compound	system	theory	remark	result
c-silicon	indium–carbon defect pair (In_Si–Cᵢ), ground-state structure at each charge state q	DD-r2SCAN	-	(−/0) charge transition level above the VBM 0.63 eV; d(E_T − E_V)/dp, 0/-1 level -7 meV/GPa; pressure coefficient of the depth of the (0/-1) charge transition level below the conduction band edge -10 meV/GPa
Al(CH₃)₃F on Al-terminated RuAl(100)	-	rev-vdW-DF2	this method missed its lab check	E_f (vs. Al(s), CH₄(g), HF(g), H₂(g)) -1.71 eV